{"compound": "Rh(CH3)(PF3)2* + H* → Rh(PF3)2* + CH4* on Rh(211)", "method": "harmonic transition-state theory on optB88-vdW//rev-vdW-DF2", "remark": "the same calculation in rev-vdW-DF2 missed its lab check on barriers; the barrier may be far too high, as the path may not begin at the reactant's lowest pose", "log10 k_fwd (s⁻¹ per site, unit coverages) at 200 °C": 3.1, "log10 k_fwd (s⁻¹ per site, unit coverages) at 300 °C": 4.8, "log10 k_fwd (s⁻¹ per site, unit coverages) at 400 °C": 6.1, "base-10 logarithm of the per-site reverse rate constant in s⁻¹ at 300 °C and unit coverages": -0.8}
{"compound": "CH3CH(CH)NC(CH3)NCH(CH2)CH3* + O* → CH3CH(CH)NC(CH3)NCH(CH)CH3* + OH* on Co(0001)", "method": "harmonic transition-state theory on rev-vdW-DF2", "remark": "this method missed its lab check on barriers; the barrier may be far too high, as the path may not begin at the reactant's lowest pose", "log10 k_fwd (s⁻¹ per site, unit coverages) at 200 °C": 0.8, "log10 k_fwd (s⁻¹ per site, unit coverages) at 300 °C": 3.0, "log10 k_fwd (s⁻¹ per site, unit coverages) at 400 °C": 4.6, "base-10 logarithm of the per-site reverse rate constant in s⁻¹ at 300 °C and unit coverages": 3.1}
{"compound": "the reaction AlF2I* → AlFI* + F* on Al-terminated Al3Ti(110)", "method": "harmonic transition-state theory on r2SCAN+rVV10//rev-vdW-DF2", "remark": "the same calculation in rev-vdW-DF2 missed its lab check on barriers", "log₁₀ of the forward rate constant kf (s⁻¹) at 200 °C": 5.4, "log₁₀ of the forward rate constant kf (s⁻¹) at 300 °C": 6.7, "log₁₀ of the forward rate constant kf (s⁻¹) at 400 °C": 7.7, "base-10 logarithm of the per-site reverse rate constant in s⁻¹ at 300 °C and unit coverages": 11.0, "log₁₀ of the surface reaction probability per collision from the gas phase at 300 °C": 0.0}
{"compound": "CCHO* + O* → CCO* + OH* on Ru(10-11)", "method": "harmonic transition-state theory on r2SCAN+rVV10//rev-vdW-DF2", "remark": "the same calculation in rev-vdW-DF2 missed its lab check on barriers", "log10 k_fwd (s⁻¹ per site, unit coverages) at 200 °C": -3.9, "log10 k_fwd (s⁻¹ per site, unit coverages) at 300 °C": -0.7, "log10 k_fwd (s⁻¹ per site, unit coverages) at 400 °C": 1.6, "base-10 logarithm of the per-site reverse rate constant in s⁻¹ at 300 °C and unit coverages": 0.5}
{"compound": "dissociation step *CHCHCHCHC → *CHCHCHC + *CH on the (110) facet of RhAl terminated by both Al and Rh", "method": "harmonic transition-state theory on rev-vdW-DF2", "remark": "this method missed its lab check on barriers", "log₁₀ of the forward rate constant kf (s⁻¹) at 200 °C": -3.1, "log₁₀ of the forward rate constant kf (s⁻¹) at 300 °C": -0.3, "log₁₀ of the forward rate constant kf (s⁻¹) at 400 °C": 1.6, "base-10 logarithm of the per-site reverse rate constant in s⁻¹ at 300 °C and unit coverages": 5.0}
{"compound": "the reaction NH2* → NH* + H* on Mo(110) precovered with 7.1 NH per nm²", "system": "1.12 nm² cell", "method": "harmonic transition-state theory on r2SCAN+rVV10//rev-vdW-DF2", "remark": "the same calculation in rev-vdW-DF2 missed its lab check on clean surfaces' barriers; the layer has a lower arrangement that the search missed; the barrier may be too high, as the path starts above the reactants' lowest state; the layer rearranges into a lower form than its reference; the search may have missed a lower arrangement of the layer", "log₁₀ of the forward rate constant kf (s⁻¹) at 200 °C": 7.4, "log₁₀ of the forward rate constant kf (s⁻¹) at 300 °C": 8.4, "log₁₀ of the forward rate constant kf (s⁻¹) at 400 °C": 9.1}
{"compound": "reaction Mo(OH)* → Mo* + OH* on Mo/Si-terminated tetragonal MoSi2(110)", "method": "harmonic transition-state theory on optB88-vdW//rev-vdW-DF2", "remark": "the same calculation in rev-vdW-DF2 missed its lab check on barriers", "log₁₀ of the forward rate constant kf (s⁻¹) at 200 °C": 2.2, "log₁₀ of the forward rate constant kf (s⁻¹) at 300 °C": 3.9, "log₁₀ of the forward rate constant kf (s⁻¹) at 400 °C": 5.0, "base-10 logarithm of the per-site reverse rate constant in s⁻¹ at 300 °C and unit coverages": 10.7}
{"compound": "the reaction CH3OH* → CH2OH* + H* on Ir(111) precovered with 3.9 F per nm²", "system": "1.03 nm² cell", "method": "harmonic transition-state theory on RPBE//rev-vdW-DF2", "log₁₀ of the forward rate constant kf (s⁻¹) at 200 °C": 3.2, "log₁₀ of the forward rate constant kf (s⁻¹) at 300 °C": 4.9, "log₁₀ of the forward rate constant kf (s⁻¹) at 400 °C": 6.0, "base-10 logarithm of the per-site reverse rate constant in s⁻¹ at 300 °C and unit coverages": 6.3}
{"compound": "reaction Co(tmeda)Cl2* + H* → Co(tmeda)Cl* + HCl* on Co/Si-terminated CoSi(100)", "system": "tmeda: tetramethylethylenediamine", "method": "harmonic transition-state theory on optB88-vdW//rev-vdW-DF2", "remark": "the same calculation in rev-vdW-DF2 missed its lab check on barriers; the barrier may be far too high, as the path may not begin at the reactant's lowest pose; probably too high; only an estimate, as no saddle converged", "log10 k_fwd (s⁻¹ per site, unit coverages) at 200 °C": -1.1, "log10 k_fwd (s⁻¹ per site, unit coverages) at 300 °C": 1.9, "log10 k_fwd (s⁻¹ per site, unit coverages) at 400 °C": 3.9, "base-10 logarithm of the per-site reverse rate constant in s⁻¹ at 300 °C and unit coverages": 11.2}
{"compound": "elementary step Ta(CH3)3Cl2* + SiCl3* → Ta(CH3)3Cl* + SiCl4* on Si-terminated TaSi2(10-12)", "method": "harmonic transition-state theory on RPBE//rev-vdW-DF2", "log10 k_fwd (s⁻¹ per site, unit coverages) at 200 °C": -3.7, "log10 k_fwd (s⁻¹ per site, unit coverages) at 300 °C": -0.7, "log10 k_fwd (s⁻¹ per site, unit coverages) at 400 °C": 1.4, "base-10 logarithm of the per-site reverse rate constant in s⁻¹ at 300 °C and unit coverages": -3.7}
{"compound": "decomposition of adsorbed CH3C(CH)NC(CH3)(O)O to adsorbed CH3C(CH)N and adsorbed CH3C(O)O on the Cu(111) surface", "method": "harmonic transition-state theory on RPBE//rev-vdW-DF2", "log₁₀ of the forward rate constant kf (s⁻¹) at 200 °C": 10.2, "log₁₀ of the forward rate constant kf (s⁻¹) at 300 °C": 10.7, "log₁₀ of the forward rate constant kf (s⁻¹) at 400 °C": 11.1, "base-10 logarithm of the per-site reverse rate constant in s⁻¹ at 300 °C and unit coverages": -1.2}
{"compound": "surface dissociation step Ti(NH2)I4* + * → Ti(NH2)I3* + I* on N/Ti-terminated TiN(100)", "method": "harmonic transition-state theory on RPBE//rev-vdW-DF2", "log₁₀ of the forward rate constant kf (s⁻¹) at 200 °C": 10.0, "log₁₀ of the forward rate constant kf (s⁻¹) at 300 °C": 10.5, "log₁₀ of the forward rate constant kf (s⁻¹) at 400 °C": 10.8, "base-10 logarithm of the per-site reverse rate constant in s⁻¹ at 300 °C and unit coverages": 0.8}